Simulation summary

monoclinic Na$_2$PdP$_2$O$_7$ (C2/c), Pd on the Na site (Pd$_\text{Na}$) by r2SCAN with HSE06 band edges -> emission bandwidth at 300 K for electron capture by a center of charge +1 0.63 eV
monoclinic AgSbSO$_2$F$_6$ (P2$_1$/c), (010) slab, outermost layer O (out of SO), subsurface F, O, S (out of SO), 2 F, Ag (out of AgSb), Sb (out of AgSb), 2 F, O (out of SO), F, F, F, O, S (out of SO) and 2 F, from the bulk band edges by r²SCAN -> electron affinity χ 5.69 eV
CuZn2GaS4 (I-42m) by r²SCAN -> theoretical bandgap 1.75 eV
trigonal RhSn$_4$ (P3$_1$21), (10-11) slab, outermost layer 4 Sn, subsurface Sn by r²SCAN -> work function φ 4.29 eV